Simulation summary

ordered Sn0.75Ge0.25O2 [C2/m], neutral O monovacancy (site 1 of 3), 36-atom simulation cell, with respect to the elemental phases | LDA (remark: doubtful: it includes the strain energy of another functional's geometry) | E_f: 4.37 eV
beta-cristobalite SiO2 [I-42d], neutral O monovacancy, 24-atom cell, O-rich growth conditions | WC (remark: doubtful: it includes the strain energy of another functional's geometry) | E_f: 4.96 eV
HfGeTe4 [Cmc2_1], neutral Te monovacancy (site 2 of 4), 36-atom simulation cell, with respect to the elemental phases | MACE-MPA-0+D3(BJ) (machine-learned potential) | E_f: 0.86 eV
PbCdSeTe [R3m], neutral Pb-on-Te antisite defect, 28-atom simulation cell, with respect to the elemental phases | PET-OMat-S (machine-learned potential) | E_f: 1.80 eV
ZnS [I-4m2], neutral H interstitial, -1% biaxial (001) strain, 32-atom supercell, S-rich conditions | PBEsol | E_f: 2.45 eV
WO3 [Pm-3m], neutral Li interstitial, 32-atom cell, W-rich growth conditions | vdW-DF-C09 (remark: doubtful: it includes the strain energy of another functional's geometry) | E_f: -3.46 eV
ordered InSe0.5S0.5 [P1], neutral S monovacancy (site 1 of 4), 32-atom simulation cell, with respect to the elemental phases | SevenNet-l3i5 (machine-learned potential) (remark: doubtful: it includes the strain energy of another functional's geometry) | E_f: 1.77 eV
CaCl2 [Fm-3m], neutral O interstitial, 24-atom cell, Cl-rich growth conditions | PBE+D3(BJ) | E_f: 0.80 eV
ordered W0.2Mo0.8C [Amm2], neutral C monovacancy (site 1 of 3), 30-atom simulation cell, with respect to the elemental phases | optB88-vdW (remark: doubtful: it includes the strain energy of another functional's geometry) | E_f: 2.34 eV
ordered Ga1.5Al0.5O3 [R3], neutral Ga monovacancy (site 1 of 3), 40-atom simulation cell, with respect to the elemental phases | PBE+D3 (remark: doubtful: it includes the strain energy of another functional's geometry) | E_f: 8.73 eV
ordered Li3Sb0.5As0.5 [R-3m], neutral Sb monovacancy, 32-atom simulation cell, with respect to the elemental phases | PBEsol | E_f: 3.55 eV
SrTiNi2Sb2 [R3m], neutral Ni-on-Sb antisite defect (4-fold site), 24-atom simulation cell, with respect to the elemental phases | PBEsol | E_f: 3.01 eV